DFT results

At the ωB97M-V//ωB97X-D3(BJ) level, gaseous AlMe(acac) (name: (acetylacetonato)(methyl)aluminium) (remark: a ground state's spin is unsure) shows a C 2p character of the excess-electron orbital in the relaxed anion of 65 %, an O 2p character of the excess-electron orbital in the relaxed anion of 21 %, a H 1s character of the excess-electron orbital in the relaxed anion of 9 %, a proportion of the added electron's orbital lying outside the occupied shells of the free atoms at the optimized anion geometry of 5 % and an excess-electron orbital RMS radius (optimised anion) of 2.0 Å.

According to LC-ωPBE-D3(BJ)/SMD//B3LYP-D4, hydrolytic Si–O bond scission by H3O⁺ in aqueous acid for silicon oxynitride modeled as the SiF3-OSi(NH2)3 cluster (associative pathway, 3 additional explicit waters, etchant concentration 1 mol/L) (remark: this method missed its lab check; the change with temperature is unreliable) has a lg(k/s⁻¹) per bond from Eyring theory at 80 °C and c(etchant) = 1 mol/L of 7.7 and a lg(k/s⁻¹) per bond from Eyring theory at 160 °C and c(etchant) = 1 mol/L of 8.8.

According to r²SCAN+rVV10, pseudomorphic Rh/TiN(111) with a clean, Ti-terminated substrate (θ = 1 ML) (remark: the slab's magnetism may be an artefact) has a surface work function of 4.25 eV, a shortest distance between the first layer and substrate Ti atoms of 2.53 Å, a q_Bader per atom (first layer) of -0.74 e, an abs(μ_spin) per atom (Hirshfeld, top layer) of 0.00 μ_B and a top-layer d-band center, εd − EF of -1.70 eV.

At the PBE0-D3(BJ) level, gaseous WO2Cl2 shows a dipole moment of 1.99 D, a HOMO level of -9.70 eV, a calculated H-L gap of 6.40 eV, an E_ZPVE of 24.3 kJ/mol, a standard molar entropy at 298 K of 344 J/(mol K) and a harmonic wavenumber of the most intense infrared absorption of 1026 1/cm.